DFT results

crystal; symmetry; system; functional; remark; result
Ag2ZnSnSTe3; Cm; -; BEEF-vdW; -; calculated energy of the lowest unoccupied state relative to the highest occupied state 0.033 eV
orthorhombic MgZn2O3; Amm2; substitutional Mn on the Zn site (site 3 of 4), 1 in every 8 substituted; HSE06 hybrid DFT; -; "calculated energy of the lowest unoccupied state relative to the highest occupied state 1.552 eV; net μ_spin per cell 5 μ_B; largest local spin magnetic moment μ_spin 4.515 μ_B"
KTlTe2; I4/mcm; Pb substituting for Tl, 1 in 8; BEEF-vdW; -; calculated energy of the lowest unoccupied state relative to the highest occupied state 0.000 eV
trigonal In2GaSb3; P3m1; substitutional Sn on the Sb site (site 4 of 6), 1 in every 18 substituted; HSE06 hybrid DFT; -; calculated energy of the lowest unoccupied state relative to the highest occupied state 0.000 eV
orthorhombic GeSi5; C222; neutral Si vacancy (site 1 of 7), periodic cell with 48 atoms; HSE06 hybrid DFT; -; calculated energy of the lowest unoccupied state relative to the highest occupied state 0.000 eV
ZrTiSnS6; P3m1; Sc substituting for Ti, 1 in 4; HSE06+D3(BJ); -; calculated energy of the lowest unoccupied state relative to the highest occupied state 0.000 eV
trigonal ordered WSe0.75Te1.25; P3m1; substitutional As on the Te site (site 3 of 5), 1 in every 15 substituted; r2SCAN meta-GGA; -; calculated energy of the lowest unoccupied state relative to the highest occupied state 0.000 eV
triclinic ordered InP0.75Sb0.25; P1; substitutional Pb on the In site (site 1 of 8), 1 in every 16 substituted; HSE06 hybrid DFT; -; calculated energy of the lowest unoccupied state relative to the highest occupied state 0.000 eV
Sn3Ge2Si2; P1; neutral Sn vacancy (next to 1 Ge and 3 Sn), 28-atom cell; HSE06 hybrid DFT; -; calculated energy of the lowest unoccupied state relative to the highest occupied state 0.000 eV
rhombohedral ordered In0.5Ga0.25Al0.25As; R3m; neutral Ga antisite on the Al site, periodic cell with 32 atoms; DFT (PBEsol); -; calculated energy of the lowest unoccupied state relative to the highest occupied state 0.000 eV
Ga5Al2As5Sb2; Cm; neutral Sb vacancy (next to 4 Ga), 42-atom cell; HSEsol; -; "calculated energy of the lowest unoccupied state relative to the highest occupied state 0.000 eV; largest local spin magnetic moment μ_spin 0.107 μ_B"
triclinic TaNb5As2P4; P1; neutral P antisite on the Ta site, periodic cell with 48 atoms; BLYP; -; calculated energy of the lowest unoccupied state relative to the highest occupied state 0.000 eV
Li2O; Fm-3m; Ir substituting for Li, 1 in 32; TASK; doubtful: the run may have ended in a false, metastable or unconverged electronic or spin state; calculated energy of the lowest unoccupied state relative to the highest occupied state 0.000 eV
tetragonal AuCu2SbS4; I-42m; substitutional Ni on the Au site, 1 in every 4 substituted; MS-PBEl; -; calculated energy of the lowest unoccupied state relative to the highest occupied state 0.000 eV
hexagonal SrCo2Zn3; P6/mmm; neutral Sr vacancy, periodic cell with 36 atoms; r2SCAN meta-GGA; -; calculated energy of the lowest unoccupied state relative to the highest occupied state 0.000 eV
Na2Te3Mo3O16; C2; neutral O vacancy (site 8 of 8), 24-atom cell; DFT (PBEsol); -; calculated energy of the lowest unoccupied state relative to the highest occupied state 1.018 eV